As5Ga2In4P [Pmm2], Sb_As defect (site 3 of 5), substitution level 1/10 | PET-MAD-S 1.6+D3(BJ) (machine-learned potential) | substitution energy 0.6 eV
cubic tantalum(IV) carbide, Cu_Ta defect, substitution level 1/16 | r2SCAN+SOC | density of states within about 0.4 eV of the Fermi level 0.317 states/eV per atom
AlLa5Pd2 [Fmmm], Sn_Al defect, substitution level 1/4 | r²SCAN | lattice constant a 11.63 Å | lattice constant b 11.63 Å | lattice constant c 13.84 Å | mean distance from the doped site to its 10 nearest neighbours 3.463 Å | change in volume per atom 0.817 %
Co2GeZn(110) surface [P4/mmm], 6.0 Å thick layer | HSE06 | theoretical band gap 0.0 eV
As4Ba2In2Sr(010) surface [C2/m], 6.5 Å thick layer | HSE06 (remark: doubtful: it includes the strain energy of another functional's geometry) | surface energy 0.6 J/m²
CdClO2Sb(010) surface [P21/m], 6.0 Å thick layer | HISS+SOC | theoretical smallest direct gap 4.147 eV
AsAuTe [Pca21] | rVV10 (remark: without LO-TO splitting) | highest zone-center phonon frequency 202 cm⁻¹
manganese fluorotitanate(001) surface [Fm-3m], 11.9 Å thick layer | PBEsol | ionization potential 6.2 eV
SrPo [Fm-3m], (001) surface, 13.5 Å film | PBEsol+SOC (remark: doubtful: it includes the strain energy of another functional's geometry) | surface energy 0.3 J/m²
IrSrZn2(10-10) surface [R-3m], 9.9 Å thick layer | PBEsol | surface energy 1.3 J/m²
AsScSe(001) surface [Pnma], 4.5 Å thick layer | r²SCAN | electron affinity 5.1 eV
Mo2Ti [I4/mmm] | EAM (force field) | volume 16 Å³ per atom
IrSb [P63/mmc] | r²SCAN | theoretical band gap 0.0 eV
ordered In0.25Ga0.75As0.25Sb0.75 [Cm] | HISS | density of states within about 0.4 eV of the Fermi level 0.338 states/eV per atom
PPd8Si2 [C2/m] | PET-OMat-S (machine-learned potential) | shear modulus (Hill average) 34.51 GPa | Young's modulus (Hill average) 96.61 GPa | Poisson's ratio (Hill average) 0.400 | longitudinal speed of sound in a polycrystal 4.628 km/s | transverse speed of sound in a polycrystal 1.891 km/s | elastic Debye temperature 260.2 K
CuGe2IrLa [I-4m2] | AM05 | density of states within about 0.4 eV of the Fermi level 0.645 states/eV per atom
C4Nb2TiW [R3m], neutral v_C defect (next to 6 Nb), 32-atom supercell | r²SCAN | mean outward shift of the defect site's first shell of neighbours 0.051 Å | largest shift of a host atom 0.136 Å
matlockite-type BaFI [P4/nmm], (100) surface, 9.2 Å film | r²SCAN (remark: doubtful: it includes the strain energy of another functional's geometry) | surface energy 0.4 J/m²
Ca6PdBi2 [P-62m], (10-10) surface, 14.5 Å film | r²SCAN | surface energy 0.5 J/m²
Ta2Pt4Ni3 [C2/m], (001) surface, 22.6 Å film | PBEsol | density of states within about 0.2 eV of the Fermi level 0.819 states/eV per atom
Au2SbTe [R-3m] | r²SCAN | volume 24 Å³ per atom
ordered Ba2.5Sr0.5Lu2O5Te [I4mm] | PBEsol | energy of mixing from Sr3Lu2O5Te and Ba3Lu2O5Te in the P4/mmm structure -7.774 meV/atom
ordered GaTe0.5Se0.5 [C2/m] | rVV10 | bulk modulus 28 GPa
BaClO2Sb(100) surface [Cmcm], 11.6 Å thick layer | LDA (remark: doubtful: it includes the strain energy of another functional's geometry) | surface energy 0.9 J/m²